At the DFT (PBEsol) level, ordered Na0.75Li0.25S in P-3m1, #164 (+1.2% biaxial strain in the (0001) plane) shows a calculated lowest direct band-gap energy E_dir of 1.350 eV.
At the DFT (PBEsol) level, Fe2GaO4 in Imma (-1% biaxial strain in the (100) plane) shows a cell parameter a of 5.789 Å, a lattice parameter b of 5.907 Å, a c of 8.340 Å, a density of 5.715 g/cc, an average distance from each atom to its closest neighbor of 1.930 Å and a shortest O–neighbor distance in the first coordination shell of 1.872 Å.
At the DFT (PBE) level, ZrSi2O6 in C222, #21 shows a calculated E_gap of 5.06 eV.
At the HSE06@PBE level, ordered In0.75Ga0.125Al0.125N in Pm, #6 (at 9 GPa) shows a calculated E_gap of 1.14 eV.
According to revPBE, GaP in P-6m2 has a N(E) within ~0.2 eV of EF of 0.397 states/eV per atom and a Fermi velocity averaged over the Fermi surface of 10.57 10⁵ m/s.
At the WC level, PbBi2TiO6 in R32 (at 6 GPa) shows a mh* (harmonic average over directions) of 0.678 m₀.
At the SevenNet-l3i5 (machine-learned potential) level, KNb4O5F in P4/mmm, #123 shows a ΔEf of -2.26 eV per atom.
At the r2SCAN meta-GGA level, InS in I4/mcm, #140 (+2.25% uniaxial strain along [110], other dimensions held) shows a strain energy of 1.487 meV/atom and a uniaxial stress (+ tensile, − compressive) of 0.878 GPa.
According to DFT (PBE), ordered InCaAs0.5Sb0.5 in P4mm, #99 (on the lattice of Hg2Ca2AsSb) has an average distance from each atom to its closest neighbor of 2.833 Å and a mean distance between the In site and its first-shell neighbors of 3.176 Å.
At the DFT-LDA level, ordered TaGa0.5Al0.5 in Pmmm, #47 (-0.75% biaxial strain in the (001) plane) shows a calculated E_gap of 0.00 eV.
At the TPSS level, Ti2MoN3 in P-3m1, #164 (remark: doubtful: it includes the strain energy of another functional's geometry) shows a ΔEf of -1.27 eV per atom.
According to BLYP, In3P2Sb in Imm2, #44 has an atomic volume of 31.8 A^3/atom.
At the PET-OMat-S (machine-learned potential) level, Ge2TeS in P4/mmm shows an elastic constant C44 of 16.77 GPa, a VRH Poisson's ratio of 0.255, an aggregate compressional wave velocity VP of 4.185 km s⁻¹, a polycrystalline transverse sound velocity of 2.401 km s⁻¹ and a Debye temperature from elastic constants of 275.2 K.
At the MACE-MPA-0 (machine-learned potential) level, SrSc2PbO6 in R32, #155 shows a softest optical mode frequency at q = 0 (negative if unstable) of -131.8 cm⁻¹.
At the DFT (PBE) level, LiReO4 in Fd-3m shows a softest optical mode frequency at q = 0 (negative if unstable) of 69.89 cm⁻¹.
At the DFT (PBEsol) level, BN in F-43m (+3% uniaxial strain along [111]) shows a strain energy of 14.48 meV/atom and a uniaxial stress (+ tensile, − compressive) of 26.88 GPa.
According to rVV10, Ge2As2Te5 in P-3m1 (+2.4% biaxial strain in the (0001) plane) has a calculated lowest direct band-gap energy E_dir of 0.344 eV.
According to DFT-LDA, ordered Al0.25In0.75P in Cm, #8 has a mh* (harmonic average over directions) of 0.243 m₀.
At the DFT-LDA level, VMoO5 in P4/n, #85 (+3.6% shear strain between [001] and [110]) shows a total magnetic moment per atom of 0.10 μB/atom.
According to DFT (PBEsol), K10N3Cl in P-6m2, #187 has a ΔEf of 0.16 eV per atom.
According to MEAM (force field), CoFe in Pmm2, #25 (-1% biaxial strain in the (001) plane) has a strain energy of 2.938 meV/atom and a mean biaxial stress (tension positive) of -4.194 GPa.
According to r²SCAN+D3(BJ), a free-standing 2D crystal of CuZnAsBr has a N(E) within ~0.2 eV of EF of 0.228 states/eV per atom.
At the PBE+D3(BJ) level, BiSbTe3 in P2/m shows a shortest Te–neighbor distance in the first coordination shell of 2.991 Å and a maximum first-shell Te–neighbour separation r_max of 3.212 Å.
At the DFT (PBEsol) level, CrTaO4 in I4_1md, #109 (+1.6% biaxial strain in the (110) plane) shows an atomic volume of 10.9 A^3/atom.